First-principles data

Formula & Space group & Method & Result & expt. \\
\hline
tetragonal Pt3Ge & P4/mbm, No. 127 & DFT-r2SCAN & total magnetic moment per atom 0.0 μB per atom & - \\
tetragonal KMn2InTe4 & I-42m, No. 121 & DFT-HSE06 & calculated bandgap energy 2.3 eV & - \\
tetragonal MgW2O6 & P42/mnm, No. 136 & DFT-r2SCAN & shear modulus 114 GPa; elastic modulus 289 GPa & - \\
orthorhombic Ca2BiVO6 & Cmc21, No. 36 & r²SCAN+rVV10 & E_form -2.7 eV per atom & - \\
triclinic Fe3O2F5 & P-1, No. 2 & r²SCAN+U & E_form -2.3 eV per atom & - \\
monoclinic NaCuFe2O4 & Pc, No. 7 & DFT-r2SCAN & highest magnetic moment on any atom 3.49 μ_B; saturation magnetization 0.00 T; min(E_non-FM) − EFM -352 meV per magnetic atom & - \\
hexagonal BaZnTl & P63/mmc, No. 194 & DFT-r2SCAN & bulk modulus 31 GPa & - \\
Eu2OsH6 & Fm-3m & r²SCAN+U, with Eu²⁺ and U = 5 eV & bottom of the unoccupied 4f states (r2SCAN+U) 10.7 eV; top of the occupied 4f states (r2SCAN+U) 0.4 eV & - \\
orthorhombic CsTiCl3 & Imm2, No. 44 & DFT-r2SCAN & mass per unit volume 3.37 g cm⁻³; cohesive energy 3.91 eV per atom & - \\
MgMo2O4 & Fd-3m & r²SCAN+U & current spin polarization along the optimal direction 0.0 %; maximum altermagnetic spin splitting 0.00 eV; average altermagnetic (AM) splitting of opposite-spin bands 0.000 eV; energy gain of the most stable altermagnetic configuration over the lowest non-altermagnetic one -2.8 meV per magnetic atom & - \\
monoclinic CsAuI3 & C2/m, No. 12 & HSEsol & calculated bandgap energy 1.3 eV & CsAuI3 (mixed-valence double perovskite, I4/mmm): band gap 1.31 eV (direct) \\
cubic Si3N4 & P-43m, No. 215 & DFT-r2SCAN & total magnetic moment per atom 0.0 μB per atom & - \\